Task: estimate the LAK on r2SCAN geometries result for an O atom (bonded to 2 In, 1 Ga and 1 Zn; 3.95 Å from the defect) at interstitial H (charge -1; as H on metal; nearest metals Zn at 1.7 Å, In at 1.8 Å, In at 2.8 Å, Ga at 3.3 Å and Zn at 3.5 Å) in amorphous InGaZnO4 (cooled at 3 K/ps) (remark: such values missed their lab check; a learned potential made the glass; usually not the lowest form at this charge).
Answer: quadrupole coupling C_Q of ¹⁷O -2.72 MHz